Simulation summary

amorphous Si₃N₄ surface with 4.3 NH₂ nm⁻² and 4.3 NH nm⁻², reaction N-H* + RuCp2 → N-Ru(C5H5)* + CpH (RuCp2 = bis(cyclopentadienyl)ruthenium) at a full inhibitor layer of acetylacetone (enol) (bound by Hacac + NH2* → C5H7O2* + NH3; 3.4 per nm²), slab cell with a surface area of 1.16 nm² by ωB97M-V//r2SCAN+rVV10 (remark: not checked against measurements; from a constrained structure, not a true saddle; its edge-sharing tetrahedra may be unusually reactive; one patch of a glass that a learned potential made; the slab has a lower form) -> ΔETS (vs. separated reactants) 5.85 eV, activation barrier relative to the adsorbed state 6.58 eV, change in transition-state energy on inhibition, inhibited minus uninhibited, most favourable site on each surface 3.73 eV
the aqueous cleavage of the Si-O bond of Si(OH)3-OSiH3 (a cluster model of SiO2) by NH3, 3 further explicit waters, etchant at 1 mol/L, associative path by ωB97M-V/C-PCM//B3LYP-D4 (remark: this method missed its lab check; the change with temperature is unreliable) -> lg(k/s⁻¹) per bond from Eyring theory at 80 °C and c(etchant) = 1 mol/L -6.0
the gas-phase reaction Mo(OiPr)4 → MoH(OiPr)3 + Me2CO by ωB97M(2)//PBE0-D3(BJ) (remark: not checked against measurements; a ground state's spin is unsure) -> ΔH‡ (298 K), one step 115.2 kJ/mol
loss of one H atom from adsorbed COH to the Al/Sc-terminated Al₃Sc(111) surface, leaving CO* and H* by r2SCAN+rVV10//rev-vdW-DF2 (remark: not checked against measurements) -> surface reaction energy ΔE, each adsorbate in its own cell -0.95 eV
dried amorphous SiO2, with strained, exposed Si and 1.4 free OH per nm², reaction MoO2Cl2 → MoO2Cl2* (in which the surface's O-Si bond parts) at a full inhibitor layer of aniline (bound by aniline → C6H6N* + H*; 1.4 per nm²), 1.45 nm² cell by rev-vdW-DF2//r2SCAN+rVV10 (remark: not checked against measurements; one patch of a glass that a learned potential made; the slab has a lower form) -> ΔETS (vs. separated reactants) 0.08 eV, activation barrier relative to the adsorbed state 0.66 eV, E(adsorbed products) − E(separated reactants) -0.96 eV
a-InGaZnO₄ (cooling rate 3 K/ps), 24 In atoms, quenched, defect-free, sample ID 5 by r2SCAN (remark: such values missed their lab check, which had only other elements; a learned potential made the glass) -> absolute indium-115 quadrupolar coupling C_Q averaged over all indium atoms 210 MHz, mean abs(C_Q) of ¹¹⁵In (14 sites, In–O CN = 5) 223 MHz, mean abs(C_Q) of ¹¹⁵In (9 sites, In–O CN = 6) 182 MHz
reaction of InCl₃ with SiH₂Cl₂ to form In(SiHCl₂)Cl₂ and HCl in the gas phase by transition-state theory with Eckart tunneling on r2SCAN-D4//ωB97X-D3(BJ) (remark: not checked against measurements) -> log₁₀ of the second-order rate constant (cm³ molecule⁻¹ s⁻¹) in the infinite-pressure limit at 100 °C -31.8, log₁₀ of the second-order rate constant (cm³ molecule⁻¹ s⁻¹) in the infinite-pressure limit at 200 °C -28.2, log₁₀ of the second-order rate constant (cm³ molecule⁻¹ s⁻¹) in the infinite-pressure limit at 300 °C -25.8, log₁₀ of the second-order rate constant (cm³ molecule⁻¹ s⁻¹) in the infinite-pressure limit at 400 °C -24.0
bare TiN(100) surface, ordered monolayer of the phosphonic acid C8H19O3P (R-PO(OH)2 → RPO3H* + ½ H2, R = octyl) by rev-vdW-DF2 (remark: this kind of calculation missed its lab check) -> packing density with the lowest energy per molecule among 3.2, 3.74 and 4.48 4.48 molecules/nm²
Ti at the Σ11 (332)[1-10] symmetric tilt grain boundary in bcc Mo, one solute atom per 0.93 nm² by RPBE (remark: only its sign in r2SCAN was checked against measurements) -> Rice-Wang change in cleavage work per impurity atom (negative when embrittling), impurity left in place on cleavage -0.04 eV
gaseous InCl2(Me-amd)⁻, doublet, anion of: dichloro(N,N'-dimethylacetamidinato)indium by ωB97X-D3(BJ) -> ∠(Cl–In–N)_max 147 degrees, nitrogen–indium–nitrogen angle 56 degrees
gaseous Mo(O)MeCl, name: chloro(methyl)oxomolybdenum by binary-encounter-Bethe (BEB) theory on Hartree-Fock orbitals with an ωB97M-V threshold (remark: not checked against measurements; Hartree-Fock's electronic state may differ from DFT's) -> total ionisation cross section σ_ion for 10 eV electrons 0.0561 Å², total ionisation cross section σ_ion for 12 eV electrons 0.241 Å², total ionisation cross section σ_ion for 15 eV electrons 1.22 Å², total ionisation cross section σ_ion for 20 eV electrons 3.83 Å², total ionisation cross section σ_ion for 30 eV electrons 7.46 Å², total ionisation cross section σ_ion for 50 eV electrons 10.5 Å²
gaseous BMe(OH)2, name: dihydroxy(methyl)borane by ωB97X-D3(BJ) -> r(B-C) 1.577 Å, distance from the B centre to the nearest ligand O atom 1.368 Å, largest B–O separation between centre and ligand 1.379 Å, smallest carbon–boron–oxygen angle 120 degrees, ∠(C–B–O)_max 123 degrees, oxygen–boron–oxygen angle 117 degrees
AbC AcB-stacked antiparallel bilayer PtS₂, -2% equibiaxial strain, bottom-up stacking notation, uppercase anions by HSE06 on r2SCAN+rVV10 geometries (remark: not checked against measurements) -> electrostatic potential offset Δφ of the upper layer relative to the lower (averaged over atomic positions) 78.3 mV
mono-Cl-terminated Si(111), one Cl per top-layer Si, etch step Cl2(g) → Cl (held as an anion, near the surface but with no covalent bond to it) + Cl (on its neighbour Si and the site's own Si), with the surface's Si-Si (the named bond) parted (the first reaction of Cl2 near the Si-Si back bond of (*Si)2SiCl2; once the site has reacted with 1 Cl2), A = 1.15 nm² per surface cell by transition-state theory on RPBE//r2SCAN+rVV10 (remark: r2SCAN+rVV10 missed its lab check on barriers; an adsorbed atom starts beneath the surface; another bond may react more easily; includes the strain of a crowded layer) -> log10 of the reaction rate per free site (s⁻¹) from the gas at 1 Torr and 25 °C -28.9, log10 of the reaction rate per free site (s⁻¹) from the gas at 1 Torr and 250 °C -15.3, log10 of the reaction rate per free site (s⁻¹) from the gas at 1 Torr and 600 °C -8.0
O interstitial in 10:1:1 (In:Ga:Zn) amorphous In-Ga-Zn oxide, where, in charge state 0, a peroxide bond joins an O lying 2.10 Å from Zn and 2.28 Å from In to an O lying 2.18, 2.19 and 2.37 Å from three In atoms by r2SCAN (remark: a learned potential made the glass; not checked against measurements, and a related check on crystals missed; the RPA puts such levels lower in energy; one site in one model; includes a lasting rearrangement of the glass) -> (0/2-) thermodynamic transition level below the conduction band edge 0.29 eV
Cl⁺ fragment ion production via e⁻ + CrOCl₂ → CrOCl + Cl⁺ + 2e⁻ in the gas phase by CCSD(T)//ωB97X-D3(BJ) (remark: not checked against measurements; some of this molecule's thresholds have a large triples correction) -> Eth (thermochemical, 0 K) 16.64 eV
aniline adsorbed on 4H-SiC(0001), with one OH on each top Si atom, coverage 1.02 per nm², intact by RPBE-D3//r2SCAN+rVV10 (remark: not checked against measurements; an idealized termination) -> binding energy to the surface (negative if bound) -0.54 eV
the gas-phase dissociative ionization e⁻ + AsOF2 → AsF2⁺ + O + 2 e⁻ by CCSD(T)//ωB97X-D3(BJ) (remark: not checked against measurements) -> Eth (thermochemical, 0 K) 12.42 eV
gaseous CH3CH(CH3)CH3 by PBE0-D3(BJ) -> shortest carbon-hydrogen distance 1.090 Å, largest C-H bond distance 1.10 Å, C-C distance 1.52 Å
GaAs(110), with one OH on each top Ga and one H on each top As, etch step *Ga + *AsH + HF(g) + HF(g) → *Ga-F + *AsH-H + HF(g) (HF splitting its H-F bond over Ga and AsH, with a second HF as the proton's relay), 1.35 nm² cell by rev-vdW-DF2//r2SCAN+rVV10 (remark: not checked against measurements; the surface is metastable, as it has a lower form) -> Ea from the adsorbed state 2.33 eV, apparent activation barrier relative to the separated reactants 0.60 eV, reverse barrier height referenced to an intermediate 0.85 eV
Se + S⁺ dissociation channel of gas-phase SeS⁺ by ωB97M-V//ωB97X-D3(BJ) (remark: not checked against measurements) -> 0 K dissociation energy 5.04 eV
wurtzite GaN with Nd on 25% of the cation sites, stress-free, one quasi-random Ga36Nd12N48 cell, single domain by PBEsol (remark: not checked against measurements) -> stiffness tensor element c11 226 GPa, stiffness tensor element c12 113 GPa, stiffness tensor element c13 105 GPa, stiffness tensor element c33 240 GPa, stiffness tensor element c44 56 GPa
attack by H₂O₂, with retention of its O–O bond, that ruptures the Zr–O bond of a ZrF₃-OZr(OH)₃ cluster representing ZrO₂ in aqueous medium, 3 extra explicit H2O, [etchant] = 1 M, incoming ligand coordinates to the metal first by ωB97M-V/SMD//B3LYP-D4 (remark: this method missed its lab check; includes the metal's uptake of water; the metal may hold too few waters; forms with a further bridge, which can be much lower, were left out) -> electronic complexation energy (reactant complex minus separated reactants) -134.8 kJ/mol, electronic energy ΔE of the first TS (formation of the zirconium-oxygen bond) with the isolated reactants as zero -110.5 kJ/mol, electronic energy of INT1 (scissile bond intact, new group other than water bound to the metal) relative to the isolated reactants -138.9 kJ/mol, ΔE(TS2, H transfer) relative to separated reactants -133.3 kJ/mol, electronic energy change from separated reactants to the second intermediate, in which the metal has gained a ligand other than water and the bond is still intact -177.5 kJ/mol, electronic energy of the third transition state relative to the separated reactants (Zr-O forms and H transfer) -174.2 kJ/mol
orthorhombic IrSi in Pnma, vacancy-mediated Si self-diffusion jump, jump distance 3.61 Å, fractional displacement (0.14, -0.5, -0.5) by PBEsol (remark: not checked against measurements; the crystal distorts easily, so it may depend on the cell; may depend on the cell's size) -> migration barrier 1.64 eV